First-principles data

We ran rev-vdW-DF2 on Ru(CH2C(CH)CH2)(CO)3 on Ru(0001) (remark: a ligand is bound by another atom than usual) and found that its shortest bond from adsorbate Ru to surface Ru is 2.60 Å, its shortest bond from adsorbate C to surface Ru is 2.04 Å, its shortest bond from adsorbate H to surface Ru is 1.95 Å, its longest C-H bond length within the adsorbate is 1.16 Å, its longest C-C bond length within the adsorbate is 1.47 Å and its longest Ru-C bond length within the adsorbate is 2.15 Å.